LaRu2Si2N (I4/mmm), (100) surface, 10.2 Å film | r2SCAN | work function φ 4.2 eV
La8AsTe4S3 (R-3m, rhombohedral), neutral La vacancy defect (v_{La}) (next to 1 As, 2 S and 3 Te), 32-atom simulation cell, with respect to the elemental phases | LDA (remark: doubtful: it includes the strain energy of another functional's geometry) | ΔEf 3.0 eV
(100) Sc2In3 surface (P4/m, tetragonal), film thickness 10.6 Å | HISS (remark: doubtful: it includes the strain energy of another functional's geometry) | surface energy σ 1.1 J m-2
CrFePd3Pt3 (Amm2, orthorhombic) | r2SCAN | average DOS within approximately ±0.4 eV of the Fermi level 0.926 states/eV per atom | spin polarization P close to the Fermi level 21.72 % | highest spin magnetic moment among all atomic sites 3.533 Bohr magnetons | mixing energy relative to CrFePt6 and CrFePd6 in the P4/mmm structure -15.87 meV atom⁻¹
La4Pt3Au (Pmm2, orthorhombic), neutral Pt-on-La antisite (Pt_{La}) (next to 7 Pt), calculated in a cell of 32 atoms | BEEF-vdW | average DOS within approximately ±0.4 eV of the Fermi level 0.736 states/eV per atom
MgGa5O8 (F-43m), N substituting for O (next to 4 Ga), 6.25% N | PBEsol | average DOS within approximately ±0.4 eV of the Fermi level 0.051 states/eV per atom
HfPtSe2Te2 (P-3m1), S substituting for Te, 1 in 8 | r2SCAN+rVV10 | lattice parameter along the a axis 3.805 Å | c-axis lattice parameter 12.04 Å | average distance from the impurity site to the 3 nearest atoms 2.515 Å | ΔV_atom/V_atom -1.045 %
Mg3TlInGa3 (C2, monoclinic) | vdW-DF2 (remark: doubtful: it includes the strain energy of another functional's geometry) | mixing energy relative to Mg3In2Ga3 and Mg3Tl2Ga3 in the Immm structure 6.581 meV atom⁻¹
Yb3Si5 (P31m, trigonal), Si-site Ga (Ga_{Si}) (3-fold site), 1 in every 15 substituted | BEEF-vdW | average DOS within approximately ±0.4 eV of the Fermi level 0.392 states/eV per atom
Pd7Ag2, slab cut parallel to the (10-11) plane, ~11 Å slab cut parallel to {311} of the cubic parent structure, with Au occupying the outermost Ag sites | PBEsol | average nearest-neighbor distance 2.694 Å | thickness t measured between outermost atomic centres 9.408 Å | distance from a substituent to the closest unsubstituted atom of the slab 2.696 Å
RuIn2 (P4/mmm), Cd substituting for In, 1 in 16 | PBEsol | average DOS within approximately ±0.4 eV of the Fermi level 0.477 states/eV per atom
TeP2O6F2 (P-3, trigonal) | r2SCAN+rVV10 | volume per atom 14 Å^3/atom
(0001) Fe2Al surface (P-3m1, trigonal), film thickness 5.1 Å | MEAM (force field) | surface energy σ 1.8 J m-2
(10-10) AgIn surface (P6/mmm, hexagonal), film thickness 8.2 Å | HSE06 (remark: doubtful: it includes the strain energy of another functional's geometry) | surface energy σ 0.5 J m-2
Mg2ScPd2 (P-3m1, trigonal) | PBEsol | single-crystal elastic constant C33 126.6 GPa | single-crystal elastic constant C44 33.08 GPa | νH 0.329 | polycrystalline longitudinal elastic wave velocity vl 4.857 km/s | aggregate shear-wave velocity VS 2.450 km/s | ΘD (elastic) 305.7 K
(0001) Nb2V3Mo2 surface (R-3m, rhombohedral), film thickness 12.5 Å | PBEsol | surface energy σ 3.1 J m-2
Cd8SSe2Te5 (Pmm2, orthorhombic) | HSE06 | calculated largest energy gap near the Fermi level 1.192 eV | calculated highest occupied to lowest unoccupied eigenvalue gap 1.192 eV
triclinic CaSi2O5, Si-site Sb (Sb_{Si}) (site 5 of 5), 1 in every 8 substituted | r2SCAN+D3(BJ) | net spin magnetisation per cell 1 Bohr magnetons | highest spin magnetic moment among all atomic sites 0.236 Bohr magnetons
SiGeC2 (Cm) | PBEsol | E_f 0.0 eV atom⁻¹
(11-20) Ni2AgCuAl6 surface (P3m1, trigonal), film thickness 8.2 Å | mBEEF (remark: doubtful: it includes the strain energy of another functional's geometry) | surface energy σ 1.3 J m-2
Ti6CrGa5 (Immm), (001) surface, 18.0 Å film | r2SCAN | average nearest-neighbor distance 2.677 Å | film thickness measured between the outermost atomic centers 16.13 Å | minimum interatomic distance 2.560 Å
Ti3Ir2Si3 (Cmcm, orthorhombic) | vdW-DF-cx | average DOS within approximately ±0.4 eV of the Fermi level 0.661 states/eV per atom
Y2Pt3AuAl4 (P-4m2, tetragonal), neutral interstitial Au (Au_{i}), calculated in a cell of 30 atoms | HISS | average DOS within approximately ±0.4 eV of the Fermi level 0.385 states/eV per atom
PtSe2 (R-3m, rhombohedral), two-dimensional crystal, 1-layer slab | r2SCAN+D3(BJ) | cleaving energy 0.4 J m-2